DFT results

As-site Ge (7-fold site) in CaAs2 (Pnma) (site fraction 1/16) was studied in DFT-LDA (remark: doubtful: it includes the strain energy of another functional's geometry), where its substitution energy equals 0.54 eV.

Within r²SCAN+D3(BJ), Sc substituting for Mo (site 2 of 2) in TaMo3Se8 (Imm2) (1 in 6) is found to have a substitution energy of -0.23 eV.

the LaIrAl(10-10) surface (P-62m) (12.2 Å thick) was studied in DFT (PBEsol), where its work function φ equals 2.61 eV.

the α-iron disilicide(1 0 1) surface (9.5 Å thick) was studied in HSE06 hybrid DFT (remark: doubtful: it includes the strain energy of another functional's geometry), where its surface formation energy equals 1.73 J m⁻².